First-principles data

With r2SCAN, we obtain for Ru2Ir3 (space group P2_1/m) a small-sphere absorption in water over the 400–700 nm range of 6.4 μm²/μm³ and a small-sphere absorption in water over the 700–1350 nm range of 3.1 μm²/μm³.

With r²SCAN+rVV10, we obtain for Cu2Sb2S5 (space group C2/m) a small-sphere absorption in water over the 400–700 nm range of 10 μm²/μm³ and a small-sphere absorption in water over the 700–1350 nm range of 8.8 μm²/μm³.